Computed values

We ran r²SCAN on Ga3FeMn4 (space group #123) and found that its highest magnetic moment on any atom is 3.31 μB, its saturation magnetization is 1.64 T, its unsigned degree of spin polarisation at E_F is 14 % and its energy by which FM order is favored over the best competing order is 27 meV per magnetic atom. When RbFeSe2O6 (space group #148) is calculated with r2SCAN+U+rVV10, the highest magnetic moment on any atom is 4.04 μB, the saturation magnetization is 0.00 T and the energy by which FM order is favored over the best competing order is -12 meV per magnetic atom. We ran r2SCAN+rVV10 on Bi4InTi3Rb2 (space group #166) (remark: the magnetic order is undecided) and found that its highest magnetic moment on any atom is 0.59 μB, its saturation magnetization is 0.08 T, its unsigned degree of spin polarisation at E_F is 30 % and its energy by which FM order is favored over the best competing order is 1 meV per magnetic atom. We ran r2SCAN+U on FeCaO4 (space group #88) and found that its highest magnetic moment on any atom is 1.44 μB, its saturation magnetization is 0.00 T and its energy by which FM order is favored over the best competing order is -11 meV per magnetic atom. When Ni5RuAl3Te (space group P4/nmm) is calculated with HSE, the highest magnetic moment on any atom is 0.75 μB and the saturation magnetization is 0.05 T. When MgVN2 (space group P2/c) is calculated with r²SCAN, the highest magnetic moment on any atom is 0.71 μB, the saturation magnetization is 0.00 T and the energy by which FM order is favored over the best competing order is -29 meV per magnetic atom. When NiCo2AsTe2 (space group Cmcm) is calculated with r²SCAN, the highest magnetic moment on any atom is 1.32 μB, the saturation magnetization is 0.00 T, the unsigned degree of spin polarisation at E_F is 0.00 % and the energy by which FM order is favored over the best competing order is -64 meV per magnetic atom. When VW2O6 (space group P42/mnm) is calculated with r²SCAN, the highest magnetic moment on any atom is 1.51 μB, the saturation magnetization is 0.00 T, the unsigned degree of spin polarisation at E_F is 0.00 % and the energy by which FM order is favored over the best competing order is -32 meV per magnetic atom. When Au2CuTi3 (space group #11) is calculated with r²SCAN, the highest magnetic moment on any atom is 0.91 μB, the saturation magnetization is 0.00 T, the unsigned degree of spin polarisation at E_F is 0.00 % and the energy by which FM order is favored over the best competing order is -7 meV per magnetic atom. When CrV8Ti3B4C8 (space group #38) is calculated with r²SCAN, the highest magnetic moment on any atom is 1.53 μB, the saturation magnetization is 0.00 T, the unsigned degree of spin polarisation at E_F is 0.00 % and the energy by which FM order is favored over the best competing order is -30 meV per magnetic atom. When TiMnSr4O8 (space group #65) is calculated with r2SCAN+U, the highest magnetic moment on any atom is 2.56 μB, the saturation magnetization is 0.00 T and the energy by which FM order is favored over the best competing order is -9 meV per magnetic atom. When Ni3Te (space group #194) is calculated with r2SCAN+rVV10 (remark: the magnetic order is undecided), the highest magnetic moment on any atom is 0.26 μB, the saturation magnetization is 0.18 T, the unsigned degree of spin polarisation at E_F is 42 % and the energy by which FM order is favored over the best competing order is 4 meV per magnetic atom. We ran r²SCAN on Zn3Mg12TlSe16 (space group #217) (remark: the magnetic order is undecided) and found that its highest magnetic moment on any atom is 0.18 μB, its saturation magnetization is 0.00 T and its energy by which FM order is favored over the best competing order is -1 meV per magnetic atom. We ran r²SCAN on CrNiPt2 (space group P4/mmm) and found that its highest magnetic moment on any atom is 2.97 μB, its saturation magnetization is 0.83 T, its unsigned degree of spin polarisation at E_F is 23 % and its energy by which FM order is favored over the best competing order is 13 meV per magnetic atom. We ran r²SCAN on Mn2Co3Pd7 (space group P-3m1) and found that its highest magnetic moment on any atom is 4.05 μB, its saturation magnetization is 1.10 T, its unsigned degree of spin polarisation at E_F is 51 % and its energy by which FM order is favored over the best competing order is 6 meV per magnetic atom. We ran r²SCAN on V4CuS8 (space group #216) and found that its highest magnetic moment on any atom is 1.29 μB, its saturation magnetization is 0.27 T, its unsigned degree of spin polarisation at E_F is 81 % and its energy by which FM order is favored over the best competing order is 5 meV per magnetic atom. We ran r²SCAN on MnFe3BAs2 (space group P42/m) and found that its highest magnetic moment on any atom is 3.00 μB, its saturation magnetization is 1.34 T, its unsigned degree of spin polarisation at E_F is 32 % and its energy by which FM order is favored over the best competing order is 62 meV per magnetic atom. We ran r2SCAN+U on Ti3NiCu2O8 (space group #212) (remark: the magnetic order is undecided) and found that its highest magnetic moment on any atom is 1.66 μB, its saturation magnetization is 0.16 T and its energy by which FM order is favored over the best competing order is 0.0 meV per magnetic atom. When Ta3Ru2O10 (space group #136) is calculated with r²SCAN (remark: the magnetic order is undecided), the highest magnetic moment on any atom is 0.31 μB, the saturation magnetization is 0.07 T, the unsigned degree of spin polarisation at E_F is 100 % and the energy by which FM order is favored over the best competing order is 1 meV per magnetic atom. We ran r²SCAN on V7Te (space group #227) (remark: the magnetic order is undecided) and found that its highest magnetic moment on any atom is 0.61 μB, its saturation magnetization is 0.08 T and its unsigned degree of spin polarisation at E_F is 25 %. We ran r²SCAN on V8CoAl (space group P4/mmm) and found that its highest magnetic moment on any atom is 1.54 μB, its saturation magnetization is 0.00 T, its unsigned degree of spin polarisation at E_F is 0.00 % and its energy by which FM order is favored over the best competing order is -25 meV per magnetic atom. When ScV2O4 (space group Fd-3m) is calculated with r²SCAN (remark: the magnetic order is undecided), the highest magnetic moment on any atom is 1.80 μB, the saturation magnetization is 0.00 T and the unsigned degree of spin polarisation at E_F is 0.00 %. We ran r2SCAN+rVV10 on V5CrF24 (space group #3) (remark: the magnetic order is undecided) and found that its highest magnetic moment on any atom is 2.37 μB, its saturation magnetization is 0.00 T and its energy by which FM order is favored over the best competing order is -7 meV per magnetic atom. When PtCu6O8 (space group #12) is calculated with r²SCAN, the highest magnetic moment on any atom is 0.55 μB, the saturation magnetization is 0.00 T and the energy by which FM order is favored over the best competing order is -45 meV per magnetic atom.